GGA-PBEsol run on rhombohedral CuSnSbTe in R3m finished: near-Fermi-level density of states (DOS, window half-width ≈ 0.2 eV) = 0.156 states/eV per atom, mean Fermi velocity ⟨vF⟩ = 5.168 10⁵ m/s, isotropic shear modulus μ (Hill approximation) = 20.29 GPa, aggregate Young's modulus Y (VRH) = 53.79 GPa, elastic stiffness coefficient c11 = 81.91 GPa, elastic stiffness coefficient c12 = 39.80 GPa
r²SCAN run on YScCTe in P-6m2 finished: near-Fermi-level density of states (DOS, window half-width ≈ 0.2 eV) = 0.155 states/eV per atom
GGA-PBEsol run on PbSi3 in P3m1, on the lattice of SnSi3 finished: near-Fermi-level density of states (DOS, window half-width ≈ 0.2 eV) = 0.211 states/eV per atom, mean Fermi velocity ⟨vF⟩ = 4.128 10⁵ m/s
r²SCAN+SOC run on cubic Ti6IrBi in Pm-3, +1% biaxial strain in the (001) plane finished: near-Fermi-level density of states (DOS, window half-width ≈ 0.2 eV) = 0.996 states/eV per atom
SCAN run on WC-type TaC in P-6m2 finished: near-Fermi-level density of states (DOS, window half-width ≈ 0.2 eV) = 0.774 states/eV per atom, mean Fermi velocity ⟨vF⟩ = 3.906 10⁵ m/s
r²SCAN+SOC run on monoclinic Y3LuB4 in Cm finished: near-Fermi-level density of states (DOS, window half-width ≈ 0.2 eV) = 0.583 states/eV per atom
HSE run on tetragonal Y5RuAl4 in P4/mmm finished: near-Fermi-level density of states (DOS, window half-width ≈ 0.2 eV) = 0.263 states/eV per atom
AM05+SOC run on tetragonal SrPtZnAl2 in I4mm finished: near-Fermi-level density of states (DOS, window half-width ≈ 0.2 eV) = 0.528 states/eV per atom
HSE run on rhombohedral Ru2CoAl4 in R-3m, +2% uniaxial strain along [11-20] finished: near-Fermi-level density of states (DOS, window half-width ≈ 0.2 eV) = 0.285 states/eV per atom, strain energy = 3.929 meV/atom, tension-positive uniaxial stress = 4.409 GPa
GGA-PBEsol run on cubic HgYAuGa in F-43m, on the lattice of MgYAuGa finished: near-Fermi-level density of states (DOS, window half-width ≈ 0.2 eV) = 0.383 states/eV per atom
LDA (VWN) run on 3R-NbS2 in R3m, -0.5% biaxial strain in the (0001) plane finished: near-Fermi-level density of states (DOS, window half-width ≈ 0.2 eV) = 0.921 states/eV per atom, mean Fermi velocity ⟨vF⟩ = 2.323 10⁵ m/s
GGA-PBEsol run on CaLaNi2Si4 in Amm2, +2% biaxial strain in the (100) plane finished: near-Fermi-level density of states (DOS, window half-width ≈ 0.2 eV) = 0.430 states/eV per atom, strain energy = 8.036 meV/atom, mean in-plane stress σ∥ (positive = tensile) = 3.701 GPa
r²SCAN run on hexagonal LaPd3Au2 in P6/mmm finished: near-Fermi-level density of states (DOS, window half-width ≈ 0.2 eV) = 0.357 states/eV per atom, direction-averaged ωp = 4.230 eV, in-plane Drude plasma frequency = 3.128 eV, Drude plasma frequency for light polarized along c = 5.841 eV, direction-averaged ρλ = 17.38 10⁻¹⁶ Ω m², ρ0λ within the basal plane = 25.17 10⁻¹⁶ Ω m²
optB88-vdW run on monoclinic Ni2Pt2Al in C2/m finished: near-Fermi-level density of states (DOS, window half-width ≈ 0.2 eV) = 1.115 states/eV per atom
MVS run on trigonal CsNaCrCl6 in P312 finished: near-Fermi-level density of states (DOS, window half-width ≈ 0.2 eV) = 0.873 states/eV per atom, degree of spin polarisation around EF = 96.96 %, largest on-site spin moment = 2.467 μ_B
HSE12s+SOC run on cubic CaLiZrIn in F-43m finished: near-Fermi-level density of states (DOS, window half-width ≈ 0.2 eV) = 0.620 states/eV per atom, mean Fermi velocity ⟨vF⟩ = 2.573 10⁵ m/s, isotropic shear modulus μ (Hill approximation) = 33.20 GPa, aggregate Young's modulus Y (VRH) = 82.07 GPa, elastic stiffness coefficient c11 = 80.68 GPa, elastic stiffness coefficient c12 = 37.38 GPa